Task: estimate the PBE0-D3(BJ)/SMD//B3LYP-D4 result for the aqueous-phase hydrolysis of the Al-N linkage by H₃O⁺ in the AlCl₂(H₂O)-NH₂ cluster representing AlN (3 further explicit waters, etchant at 1 mol/L, hydrolysis) (remark: this method missed its lab check; includes the metal's uptake of water; the metal may hold too few waters).
Answer: Gibbs energy of the reactant complex relative to the separated reactants (25 °C) -11.2 kJ/mol, Gibbs energy of the transition state relative to the separated reactants (Al-N breaks and H transfer, 25 °C) 46.3 kJ/mol and Gibbs energy of the product complex relative to the separated reactants (25 °C) -20.4 kJ/mol

Task: estimate the r²SCAN ΔSCF result for the aluminum–magnesium complex (Al_Ti–Mg_Ti) in tetragonal strontium titanium trioxide (charge -1, atom: O with 1 O at 1.54 Å, 1 Al at 1.87 Å and 2 Sr at 2.45 to 2.46 Å, 1.9 Å from the defect) (remark: such values missed their lab check; less sure, as charge may have moved towards the hole).
Answer: core-level O 1s binding-energy shift (relative to the same site in the perfect crystal) 2.46 eV, core-level O 1s binding-energy shift (relative to the mean over O's sites in the perfect crystal) 2.47 eV and final-state (screening) part of the O 1s shift (relative to the same site in the perfect crystal) 0.39 eV

Q: What does r²SCAN give for an O atom (bonded to 3 In and 1 Ga at 1.87 to 2.41 Å) in amorphous In-Ga-Zn oxide (In:Ga:Zn = 2:3:1) (defect-free, quenched sample 5) (remark: such values missed their lab check; a learned potential made the glass)?
A: The quadrupole coupling C_Q of ¹⁷O is 3.91 MHz and the field-gradient asymmetry η is 0.14.

Q: What does r²SCAN on HSE06 geometries give for the gallium–titanium complex (Ga_Mg–Ti_Mg) in MgO (magnesium monoxide) (charge -1, spin 1, about C2v symmetry, nucleus: O with 5 Mg at 2.05 to 2.15 Å and 1 Ga at 2.18 Å, 4.56 Å from the atom with the most spin, mean of 2 alike) (remark: in a test radical the isotropic part was over 25% off the all-electron value)?
A: The isotropic ¹⁷O hyperfine coupling a is 7.76 MHz and the axial ¹⁷O hyperfine coupling b (A∥ = a + 2b) is 0.74 MHz.

Task: estimate the r²SCAN result for an In atom (with a share of the trapped electrons; neighbours O at 2.16, 2.18, 2.22, 2.33 and 2.50 Å; nearest metal In at 2.90 Å; 1.94 Å from the defect) at an O vacancy (charge 0; the missing O was bonded to 3 In; nearest metals In at 1.9 Å, In at 1.9 Å, In at 2.5 Å, In at 3.0 Å and Ga at 3.4 Å) in amorphous indium gallium zinc oxide with an atomic ratio of In:Ga:Zn = 3:2:1 (remark: not checked against measurements; a learned potential made the glass; with the core hole its sign may differ).
Answer: initial-state In 1s binding-energy shift (relative to its element's mean in the defect-free film) 0.24 eV and initial-state In 1s binding-energy shift (relative to the same atom without the defect) 0.40 eV

Task: estimate the HSE06 + one-dimensional multiphonon theory result for substitutional selenium in C (carbon) [Fd3̄m] (net spin 0 μB at charge 0 and 1 μB at charge -1, in a metastable form at charge 0) (remark: such values missed their lab check badly, and real capture can be far faster).
Answer: direct multiphonon capture cross-section at 300 K (electron capture at charge 0) 1.9e-15 cm², direct multiphonon capture cross-section at 150 K (electron capture at charge 0) 2.8e-15 cm², direct multiphonon capture cross-section at 450 K (electron capture at charge 0) 1.4e-15 cm², direct multiphonon capture coefficient at 300 K (electron capture at charge 0) 3.2e-08 cm³/s and activation energy of the capture cross-section near 300 K (electron capture at charge 0) -0.02 eV

Task: estimate the r²SCAN ΔSCF on r²SCAN+rVV10 geometries result for a C atom (in CO; bonded to O, and to 3 Cu of the surface) of the adsorbed product of the step Ni(CO)4 → Ni(CO)3* + CO* on pristine copper (111) substrate (coverage 1.14 per nm²) (remark: not checked against measurements; the product may have lower forms).
Answer: core-level C 1s binding-energy shift (relative to C bonded to O and Ni in gaseous Ni(CO)4, after adding the adsorbate-free surface's work function) -3.55 eV, initial-state part of the C 1s shift (relative to C bonded to O and Ni in gaseous Ni(CO)4, after adding the adsorbate-free surface's work function) 0.16 eV and final-state (screening) part of the C 1s shift (relative to C bonded to O and Ni in gaseous Ni(CO)4, after adding the adsorbate-free surface's work function) -3.71 eV

Task: estimate the r²SCAN+rVV10 result for a wurtzite-phase Ga₀.₆₇Sc₀.₃₃N (0001) layer between two grounded N-terminated VN (111) contacts (8 cation planes thick, ordered alloy with zigzag chains of the rarer cation, rock-salt VN strained to fit the film, abrupt single-domain model) (remark: the same calculation in HSE06 missed its lab check; an electrode reconstructed).
Answer: electron barrier (interface that the polarization points away from) 2.62 eV, electron barrier (interface that the polarization points toward) 2.26 eV, hole barrier (interface that the polarization points away from) 0.83 eV and hole barrier (interface that the polarization points toward) 1.19 eV

Task: estimate the r²SCAN-D4//ωB97X-D3(BJ) result for the gas-phase dissociative electron attachment e⁻ + Te(NH2)(NHtBu) → Te(NH2)⁻ + NHtBu (remark: not checked against measurements).
Answer: thermochemical threshold energy at 0 K 0.43 eV

Task: estimate the r²SCAN + dilute-defect thermodynamics result for Al₆Re [Cmcm] (0.2 at.% excess Re) (remark: this method missed its lab check on diffusion in compounds; a lower path may exist; may depend on the cell's size).
Answer: effective activation energy at 300 °C of diffusion by the divacancy, formation plus migration (along c) 6.22 eV

Q: What does B3LYP-D4/C-PCM give for the aqueous cleavage of the Si-O bond of Si(OH)2F-OSi(OH)3 (a cluster model of SiO2) by acid hydrolysis with H3O⁺ (no further explicit waters, etchant at 1 mol/L, associative path) (remark: this method missed its lab check; with so few waters the barrier may be far off)?
A: The Gibbs energy rise at 25 °C (between the two points that set ωB97M-V's barrier) is 117.3 kJ/mol.

Q: What does r²SCAN ΔSCF on r²SCAN+rVV10 geometries give for a surface F atom (bonded to 3 Zn; 1.3 Å below the adsorbate-free surface's top heavy atom) beside reacted MoF6 (split into F5MoO (with O from the slab, on Zn) and F (on Zn)) on fluorinated wurtzite ZnO(101̄0) (F coverage 11.9 nm⁻²) (coverage 0.75 per nm²) (remark: its lab check passed, but had no case like this; the surface is metastable, as it has a lower form; other products may be lower)?
A: The core-level F 1s binding energy (from the vacuum level of the adsorbate-free surface, calibrated to one measured line) is 691.41 eV.